| Formula | Case | Theory | Remark | Result |
|---|---|---|---|---|
| NO/monoclinic HfO₂(001) adsorption system, bare surface | associative (non-dissociative) adsorption at 0.95 nm⁻² | RPBE-D3//r2SCAN+rVV10 | not checked against measurements; the surface is metastable, as it has a lower form; a bond of the surface opens | E_slab+ads − E_slab − E_ads,free -0.47 eV |
| HF adsorption on the Ru/Si-terminated CsCl-type RuSi(110) surface bearing 15.4 F per nm² | A = 0.97 nm² | RPBE//rev-vdW-DF2 | the same calculation in rev-vdW-DF2 missed its lab check on clean surfaces; the surface itself rearranges; the layer rearranges into a lower form than its reference; an adsorbed state may be short-lived; the layer has a lower arrangement that the search missed; the search may have missed a lower arrangement of the layer; may include a further rebuilding of the surface; the layer is metastable | chemisorption or physisorption energy (negative if bound) 0.03 eV; coverage-induced change in adsorption energy from the clean surface (positive if weaker) 0.08 eV |